First-principles data

| compound | system | functional | remark | attractive force drawing HfF<sub>4</sub> back to the surface after 20.04 fs [eV/Å] | attractive force drawing HfF<sub>4</sub> back to the surface after 41.04 fs [eV/Å] | attractive force drawing HfF<sub>4</sub> back to the surface after 65.04 fs [eV/Å] | attractive force drawing HfF<sub>4</sub> back to the surface after 100.96 fs [eV/Å] | attractive force drawing HfF<sub>4</sub> back to the surface after 150.64 fs [eV/Å] | attractive force drawing HfF<sub>4</sub> back to the surface after 220.03 fs [eV/Å] |
|---|---|---|---|---|---|---|---|---|---|
| OH-covered amorphous HfO<sub>2</sub> (6.7 nm⁻²) whose OH was then replaced by F at 6.7 nm⁻² | recoil ejection of HfF4 from the surface, outward-normal kick to the whole HfF<sub>4</sub> group incl. shared ligands, 2 Hf-O and 3 F-Hf bonds to the surface, Hf 1.90 Å below the highest atom, 1.19 nm² cell, 0 K, one trajectory, 11.78 eV recoil | r2SCAN molecular dynamics | may be off, as the trajectory didn't conserve energy well; a learned potential made the glass | 6.70 | 5.52 | 4.29 | 2.74 | 1.31 | 0.50 |